When gaseous Rh(thd) (name: (2,2,6,6-tetramethyl-3,5-heptanedionato)rhodium) is calculated with ωB97M-V//ωB97X-D3(BJ) (remark: a ground state's spin is unsure; spin-contaminated), the Rh 4d AO contribution to the ionized MO (vertical ionization) is 85 %, the Rh 5s AO contribution to the ionized MO (vertical ionization) is 7 %, the O 2p AO contribution to the ionized MO (vertical ionization) is 6 % and the r_rms (ionized orbital, vertical ionization) is 1.2 Å.

When gaseous Rh(SiH3)(CO)4 (name: tetracarbonyl(silyl)rhodium) is calculated with ωB97M-V//ωB97X-D3(BJ), the Rh 4d AO contribution to the ionized MO (vertical ionization) is 55 %, the C 2p AO contribution to the ionized MO (vertical ionization) is 16 %, the C 2s AO contribution to the ionized MO (vertical ionization) is 12 %, the O 2p AO contribution to the ionized MO (vertical ionization) is 12 % and the r_rms (ionized orbital, vertical ionization) is 1.7 Å.

We ran ωB97M-V//ωB97X-D3(BJ) on gaseous RhS (name: rhodium monosulfide) and found that its Rh 4d AO contribution to the ionized MO (vertical ionization) is 100 % and its r_rms (ionized orbital, vertical ionization) is 1.0 Å.

We ran ωB97M-V//ωB97X-D3(BJ) on gaseous RhCp(C2Me2) (name: (2-butyne)(cyclopentadienyl)rhodium) and found that its Rh 4d AO contribution to the ionized MO (vertical ionization) is 60 %, its C 2p AO contribution to the ionized MO (vertical ionization) is 20 %, its Rh 5s AO contribution to the ionized MO (vertical ionization) is 13 % and its r_rms (ionized orbital, vertical ionization) is 1.5 Å.

When gaseous RhO(OH) (name: hydroxooxorhodium) is calculated with ωB97M-V//ωB97X-D3(BJ), the Rh 4d AO contribution to the ionized MO (vertical ionization) is 44 %, the O 2p AO contribution to the ionized MO (vertical ionization) is 27 %, the Rh 5s AO contribution to the ionized MO (vertical ionization) is 25 %, the contribution from outside the free atoms' occupied shells to the orbital emptied by vertical ionisation is 4 % and the r_rms (ionized orbital, vertical ionization) is 1.4 Å.